a single Cu adatom on W(110) with Pb in a quarter of its top layer by r2SCAN+rVV10 (remark: the added element's arrangement is assumed) → shortest distance to an W atom at the most stable adsorption site 2.56 angstrom, Δz from the clean surface's topmost atom, at the most stable binding site 0.98 angstrom, Bader charge in the most favourable adsorption site -0.27 e, absolute Hirshfeld spin moment of the adatom at its most stable site 0.00 μ_B